vdW-DF2 run on BeCu2GeTe4 (space group I-42m, no. 121) finished: computed bandgap = 0.0 eV
hybrid DFT (HSE06) run on PdPbCl6 (space group R-3m, no. 166) finished: computed minimum direct band gap = 1.765 eV